First-principles data

- Ti4NbAl3 (P4/mmm, No. 123): r2SCAN meta-GGA mean Bader atomic volume of titanium 12.7 Å3, mean Bader atomic volume of niobium 21.7 Å3, mean Bader atomic volume of aluminum 19.5 Å3